Computed values

| compound | space group | method | vibrational free energy at 50 K [meV atom⁻¹] | vibrational free energy at 100 K [meV atom⁻¹] | vibrational free energy at 200 K [meV atom⁻¹] | vibrational free energy at 298 K [meV atom⁻¹] | vibrational free energy at 600 K [meV atom⁻¹] | vibrational free energy at 1000 K [meV atom⁻¹] |
|---|---|---|---|---|---|---|---|---|
| SrLu2O4 (strontium lutetium oxide) | Fd-3m, No. 227 | r²SCAN | 53 | 51 | 39 | 18 | -83 | -275 |